Simulation summary

crystal	system	theory	mean Bader charge on Nb atoms [e]	mean Bader charge on Hf atoms [e]	mean Bader charge on Sr atoms [e]	mean Bader charge on O atoms [e]
Pca2₁ HfO<sub>2</sub> with Sr on 3.12% and Nb on 6.25% of the cation sites	zero pressure, one Hf<sub>29</sub>Nb<sub>2</sub>SrO<sub>64</sub> SQS	r2SCAN+rVV10	2.88	2.73	1.59	-1.35